DFT results

Sc4PtGe3 (space group Pmm2)
functional: r2SCAN
bulk modulus: 104 GPa

La5RhIn2 (space group Pbam)
functional: r2SCAN+rVV10
bulk modulus: 46 GPa

Bi8Se3 (space group R-3m)
functional: r2SCAN+D4
bulk modulus: 34 GPa

CrRh3 (space group P-6m2)
functional: r2SCAN
bulk modulus: 224 GPa

PtS2 (space group R-3m)
functional: r2SCAN+rVV10
bulk modulus: 48 GPa

Cs2NaBiBr6 (space group Fm-3m)
functional: r2SCAN+rVV10
bulk modulus: 20 GPa

Mg2SnSiP4 (space group I-4)
functional: r2SCAN+rVV10
bulk modulus: 72 GPa

Y3Cu3Sb4 (space group I-43d)
functional: r2SCAN
bulk modulus: 82 GPa

ScTiSn (space group I4/mmm)
functional: r2SCAN
bulk modulus: 85 GPa

Y6CdSi2 (space group Immm)
functional: r2SCAN
bulk modulus: 61 GPa

HgGeSe (space group P2_1/m)
functional: r2SCAN+rVV10
bulk modulus: 29 GPa

Pd5TlAs (space group P4/mmm)
functional: r2SCAN
bulk modulus: 152 GPa